Computed values

## ordered Ba₀.₅Sr₀.₅O₂ (Cmmm)
GGA-PBEsol results
highest Γ-point phonon frequency of the simulation cell: 930.6 cm-1

## BaSrTiTe₄ (P2₁/m)
HSE results
highest Γ-point phonon frequency of the simulation cell: 321.9 cm-1

## SrBiAsO6 (P312)
BLYP results
highest Γ-point phonon frequency of the simulation cell: 594.8 cm-1
E_mix (ref. SrBi₂O₆ and SrAs₂O₆, both P3̄1m): 25.22 meV atom⁻¹

## SnGe₃S₃Te (Pm)
rVV10 results
highest Γ-point phonon frequency of the simulation cell: 293.4 cm-1